## SiO₂(101) (α-cristobalite, 4.9 single silanols/nm²), band of the O-H stretch of hydrogen-bonded OH bonded to Si (the higher in wavenumber of 2 such; one mode per cell) at the reacting site after the step O-H* + SiMe3(OMe) → O-SiMe2(OMe)* + CH4, 1.6 nm² surface cell
DFT-PBEsol results
remark: the product may have lower forms
mean length of the bonds involved in the stretch: 0.987 Å